First-principles data

compound & space group & system & functional & remark & electron band mass [m_e] \\
\hline
CdGa2GeO6 & C2/c & - & PBEsol & - & 0.27 \\
monoclinic InBiS & C2/m, No. 12 & freestanding sheet, 3-layer stack & rVV10 & - & 0.12 \\
rhombohedral CdInPSe & R3m, No. 160 & - & EV93 & - & 0.10 \\
PbO & Pnma & sheet, 2 layers & rev-vdW-DF2 & doubtful & 0.29 \\
triclinic C$_3$NH$_5$Br & P$\bar{1}$, No. 2 & freestanding sheet, 1-layer & r²SCAN+D3(BJ) & doubtful & 2.20 \\
triclinic RbNbI$_2$Cl$_4$ & P$\bar{1}$, No. 2 & - & TASK & doubtful & 1.77 \\
Sr4Pb4S4Te3Se & R3m & - & OFR2 & - & 0.25 \\
monoclinic Sn$_2$PtS$_2$Se$_4$ & Cm, No. 8 & - & r²SCAN+D3(BJ) & - & 0.38 \\
triclinic Sc$_4$SiGe$_3$O$_{14}$ & P1, No. 1 & - & PBEsol & - & 0.70 \\
monoclinic Sb$_4$STe$_5$ & Cm, No. 8 & freestanding sheet, 1-layer & rVV10 & - & 0.11 \\
Zn2GeO4 & R-3 & - & HSE06 & - & 0.32 \\
Y2SnTe4 & C2/m & - & r²SCAN+D3(BJ)-ATM & doubtful & 0.30 \\
trigonal Hf$_3$S$_5$Te & P31m, No. 157 & - & LDA & - & 0.55 \\
monoclinic WMo$_2$Se$_3$Te$_3$ & Cm, No. 8 & freestanding sheet, 2-layer stack & r²SCAN+D3(BJ) & - & 0.48 \\
tetragonal Sr$_4$SbTe$_2$Cl & I4/mmm, No. 139 & - & PBEsol+D3(BJ) & doubtful & 0.34 \\
La2GdAl3F18 & Immm & - & HISS & - & 0.64 \\
orthorhombic Li$_6$Be$_3$Si$_2$Ge & Imm2, No. 44 & - & WC & doubtful: the gap is so narrow that the bands may be inverted & 0.43 \\
Ca3Bi3As2PSeS2 & P1 & - & AM05 & - & 1.44 \\
cubic KHgTlTe & F$\bar{4}$3m, No. 216 & - & PBEsol & - & 0.29 \\
tetragonal Mg$_2$SnSiAs$_4$ & I$\bar{4}$, No. 82 & - & r2SCAN & - & 0.14 \\
monoclinic Li$_2$MnTeO$_6$ & C2, No. 5 & - & r2SCAN & doubtful & 1.20 \\
Cs4Ga2H8ClF & I4/mmm & - & r2SCAN & - & 0.50 \\
MgMn2O8 & P-3m1 & sheet, 2 layers & r²SCAN+rVV10 & - & 3.48 \\
monoclinic Ag$_3$Sc$_2$AlO$_6$ & C2/m, No. 12 & - & WC & - & 0.54 \\